Simulation summary

Compound	Space group	Method	Result
MgCd2Se2S	Cmc21	r2SCAN+rVV10	elastic constant (C44) 13.6 GPa; elastic constant (C55) 13.6 GPa; elastic constant (C66) 15.2 GPa
Zn₃Se₂S	Cc, monoclinic	DFT (r2SCAN)	elastic constant (C11) 120 GPa; elastic constant (C12) 48.1 GPa; elastic constant (C13) 39.7 GPa; elastic constant (C22) 120 GPa; elastic constant (C23) 39.9 GPa; elastic constant (C33) 128 GPa
Sr₂Al₂SiO₇	P2₁, monoclinic	DFT (r2SCAN)	elastic constant (C44) 72.8 GPa; elastic constant (C55) 47.7 GPa; elastic constant (C66) 46.7 GPa; elastic constant (C15) -0.5 GPa; elastic constant (C25) -1.6 GPa; elastic constant (C35) 1.5 GPa
AuSc6S4	Cmcm	DFT (r2SCAN)	elastic constant (C11) 164 GPa; elastic constant (C12) 83.6 GPa; elastic constant (C13) 52.1 GPa; elastic constant (C22) 152 GPa; elastic constant (C23) 64.7 GPa; elastic constant (C33) 181 GPa
La₄BiAsSe₂	P2/m, monoclinic	r2SCAN+rVV10	elastic constant (C11) 113 GPa; elastic constant (C12) 35.1 GPa; elastic constant (C13) 51.3 GPa; elastic constant (C22) 117 GPa; elastic constant (C23) 52.5 GPa; elastic constant (C33) 99.8 GPa
La₅Ag₄	C2/m, monoclinic	DFT (r2SCAN)	elastic constant (C11) 52.0 GPa; elastic constant (C12) 37.1 GPa; elastic constant (C13) 42.8 GPa; elastic constant (C22) 57.6 GPa; elastic constant (C23) 36.9 GPa; elastic constant (C33) 57.0 GPa
monoclinic Y₂MoO₆	-	DFT (r2SCAN)	elastic constant (C46) 9.5 GPa
Mg4RhAu	C2/m	DFT (r2SCAN)	elastic constant (C46) 1.0 GPa
Ca2Ir2InAl3	Cm	DFT (r2SCAN)	elastic constant (C44) 68.5 GPa; elastic constant (C55) 35.0 GPa; elastic constant (C66) 33.3 GPa; elastic constant (C15) -4.9 GPa; elastic constant (C25) 4.9 GPa; elastic constant (C35) 5.4 GPa
Zr₂CuP	Amm2, orthorhombic	DFT (r2SCAN)	elastic constant (C11) 263 GPa; elastic constant (C12) 121 GPa; elastic constant (C13) 87.7 GPa; elastic constant (C22) 219 GPa; elastic constant (C23) 103 GPa; elastic constant (C33) 269 GPa
K₂Zn₃(SeO₃)₄	C2/c, monoclinic	DFT (r2SCAN)	elastic constant (C11) 45.3 GPa; elastic constant (C12) 18.0 GPa; elastic constant (C13) 19.4 GPa; elastic constant (C22) 61.2 GPa; elastic constant (C23) 21.8 GPa; elastic constant (C33) 63.1 GPa
SnN₂S₂	C2/m, monoclinic	r2SCAN+rVV10	elastic constant (C44) 4.2 GPa; elastic constant (C55) 3.9 GPa; elastic constant (C66) 32.7 GPa; elastic constant (C15) 0.7 GPa; elastic constant (C25) -1.1 GPa; elastic constant (C35) 0.7 GPa
Y2RhIrSi4	Amm2	DFT (r2SCAN)	elastic constant (C44) 57.0 GPa; elastic constant (C55) 45.6 GPa; elastic constant (C66) 32.6 GPa
Ba2MgBi2	Ibam	r2SCAN+rVV10	elastic constant (C11) 48.4 GPa; elastic constant (C12) 24.0 GPa; elastic constant (C13) 19.1 GPa; elastic constant (C22) 59.9 GPa; elastic constant (C23) 12.7 GPa; elastic constant (C33) 63.5 GPa
AgScSbS4	Imma	DFT (r2SCAN)	elastic constant (C44) 27.9 GPa; elastic constant (C55) 29.3 GPa; elastic constant (C66) 15.0 GPa
Y3IrO7	Cmcm	DFT (r2SCAN)	elastic constant (C44) 88.9 GPa; elastic constant (C55) 84.8 GPa; elastic constant (C66) 29.5 GPa
CaGa₂O₄	P2₁/c, monoclinic	DFT (r2SCAN)	elastic constant (C11) 116 GPa; elastic constant (C12) 50.3 GPa; elastic constant (C13) 58.3 GPa; elastic constant (C22) 146 GPa; elastic constant (C23) 56.1 GPa; elastic constant (C33) 179 GPa
AgMn(SeO4)2	P-1	DFT (r2SCAN)	elastic constant (C11) 116 GPa; elastic constant (C12) 42.6 GPa; elastic constant (C13) 28.2 GPa; elastic constant (C22) 72.1 GPa; elastic constant (C23) 21.9 GPa; elastic constant (C33) 37.1 GPa
Y₄Pt₃Au	Pmm2, orthorhombic	DFT (r2SCAN)	elastic constant (C11) 126 GPa; elastic constant (C12) 89.2 GPa; elastic constant (C13) 73.7 GPa; elastic constant (C22) 146 GPa; elastic constant (C23) 98.7 GPa; elastic constant (C33) 161 GPa
MnCoCuZn	F-43m, cubic	DFT (r2SCAN)	elastic constant (C11) 176 GPa; elastic constant (C12) 123 GPa; elastic constant (C44) 121 GPa
Zn2MnTe3	P3m1	r2SCAN+rVV10	elastic constant (C11) 77.7 GPa; elastic constant (C12) 33.6 GPa; elastic constant (C13) 31.6 GPa; elastic constant (C33) 87.6 GPa; elastic constant (C44) 16.1 GPa; elastic constant (C14) -6.0 GPa
BaCo(CO₃)₂	P-1, triclinic	r2SCAN+U	elastic constant (C11) 177 GPa; elastic constant (C12) 79.0 GPa; elastic constant (C13) 54.6 GPa; elastic constant (C22) 179 GPa; elastic constant (C23) 52.1 GPa; elastic constant (C33) 73.4 GPa
AgPS₂	C2/c, monoclinic	DFT (r2SCAN)	elastic constant (C11) 54.5 GPa; elastic constant (C12) 23.6 GPa; elastic constant (C13) 25.3 GPa; elastic constant (C22) 33.3 GPa; elastic constant (C23) 12.3 GPa; elastic constant (C33) 27.7 GPa
Cu2HgGeTe3S	Cm	r2SCAN+rVV10	elastic constant (C44) 32.2 GPa; elastic constant (C55) 31.3 GPa; elastic constant (C66) 15.5 GPa; elastic constant (C15) -2.2 GPa; elastic constant (C25) 0.5 GPa; elastic constant (C35) -2.3 GPa